Within r2SCAN+U, Rb2FeF5 in Pnma is found to have a rms displacement at 298 K (F, a) of 0.141 Å, a rms displacement at 298 K (F, b) of 0.129 Å and a rms displacement at 298 K (F, c) of 0.137 Å.

Within r2SCAN+rVV10, zero-dimensional perovskite Br₆Cs₄Sn is found to have a rms displacement at 298 K (Cs, c) of 0.174 Å, a rms displacement at 298 K (Cs, perpendicular to c) of 0.190 Å, a rms displacement at 298 K (Sn, c) of 0.139 Å, a rms displacement at 298 K (Sn, perpendicular to c) of 0.148 Å, a rms displacement at 298 K (Br, c) of 0.178 Å and a rms displacement at 298 K (Br, perpendicular to c) of 0.183 Å.

Within DFT-r2SCAN, SrGa2SnO6 in R-3 is found to have a rms displacement at 298 K (O, c) of 0.084 Å and a rms displacement at 298 K (O, perpendicular to c) of 0.072 Å.

α-Na2S2 in P-62m was studied in DFT-r2SCAN, where its rms displacement at 298 K (Na, c) equals 0.146 Å, its rms displacement at 298 K (Na, perpendicular to c) equals 0.136 Å, its rms displacement at 298 K (S, c) equals 0.119 Å and its rms displacement at 298 K (S, perpendicular to c) equals 0.134 Å.

Na3ScCl6 in P21/c was studied in DFT-r2SCAN, where its rms displacement at 298 K (Na, a) equals 0.181 Å, its rms displacement at 298 K (Na, b) equals 0.157 Å, its rms displacement at 298 K (Na, c) equals 0.213 Å, its rms displacement at 298 K (Sc, a) equals 0.123 Å, its rms displacement at 298 K (Sc, b) equals 0.114 Å and its rms displacement at 298 K (Sc, c) equals 0.124 Å.

Ba₃InO₆Rh in R3̄c, rhombohedral was studied in DFT-r2SCAN, where its rms displacement at 298 K (O, c) equals 0.082 Å and its rms displacement at 298 K (O, perpendicular to c) equals 0.086 Å.

Within DFT-r2SCAN, Bi₄CaO₁₃Si₃ in P6₃, hexagonal is found to have a rms displacement at 298 K (O, c) of 0.115 Å and a rms displacement at 298 K (O, perpendicular to c) of 0.111 Å.

Ag₃P₇Sn in P2₁/m, monoclinic was studied in DFT-r2SCAN, where its rms displacement at 298 K (P, a) equals 0.086 Å, its rms displacement at 298 K (P, b) equals 0.084 Å and its rms displacement at 298 K (P, c) equals 0.086 Å.

Within r2SCAN+U, ZnNiAl4O8 in R3m is found to have a rms displacement at 298 K (O, c) of 0.066 Å and a rms displacement at 298 K (O, perpendicular to c) of 0.065 Å.

lithium barium phosphate (LiBaPO₄) in P31c, trigonal was studied in DFT-r2SCAN, where its rms displacement at 298 K (O, c) equals 0.128 Å and its rms displacement at 298 K (O, perpendicular to c) equals 0.118 Å.

B₅IMg₈N₁₀ in Imma, orthorhombic was studied in DFT-r2SCAN, where its rms displacement at 298 K (Mg, a) equals 0.096 Å, its rms displacement at 298 K (Mg, b) equals 0.092 Å, its rms displacement at 298 K (Mg, c) equals 0.090 Å, its rms displacement at 298 K (B, a) equals 0.083 Å, its rms displacement at 298 K (B, b) equals 0.094 Å and its rms displacement at 298 K (B, c) equals 0.092 Å.

ScPdGe in P-62m was studied in DFT-r2SCAN, where its rms displacement at 298 K (Sc, c) equals 0.082 Å, its rms displacement at 298 K (Sc, perpendicular to c) equals 0.084 Å, its rms displacement at 298 K (Pd, c) equals 0.109 Å, its rms displacement at 298 K (Pd, perpendicular to c) equals 0.079 Å, its rms displacement at 298 K (Ge, c) equals 0.073 Å and its rms displacement at 298 K (Ge, perpendicular to c) equals 0.084 Å.

Within r2SCAN+rVV10, Cu3Mg(OH)6Cl2 in P-3m1 is found to have a rms displacement at 298 K (H, c) of 0.123 Å, a rms displacement at 298 K (H, perpendicular to c) of 0.174 Å, a rms displacement at 298 K (Cl, c) of 0.103 Å and a rms displacement at 298 K (Cl, perpendicular to c) of 0.126 Å.

Ca₃GaN₃ in Cmcm, orthorhombic was studied in DFT-r2SCAN, where its rms displacement at 298 K (Ca, a) equals 0.083 Å, its rms displacement at 298 K (Ca, b) equals 0.087 Å, its rms displacement at 298 K (Ca, c) equals 0.079 Å, its rms displacement at 298 K (Ga, a) equals 0.075 Å, its rms displacement at 298 K (Ga, b) equals 0.073 Å and its rms displacement at 298 K (Ga, c) equals 0.074 Å.

LaNi4Si in Cmmm was studied in DFT-r2SCAN, where its rms displacement at 298 K (Si, a) equals 0.080 Å, its rms displacement at 298 K (Si, b) equals 0.075 Å and its rms displacement at 298 K (Si, c) equals 0.067 Å.

Cu₂O₁₄Sr₉Zn₄ in C2/m, monoclinic was studied in DFT-r2SCAN, where its rms displacement at 298 K (Zn, a) equals 0.083 Å, its rms displacement at 298 K (Zn, b) equals 0.077 Å, its rms displacement at 298 K (Zn, c) equals 0.080 Å, its rms displacement at 298 K (O, a) equals 0.087 Å, its rms displacement at 298 K (O, b) equals 0.090 Å and its rms displacement at 298 K (O, c) equals 0.098 Å.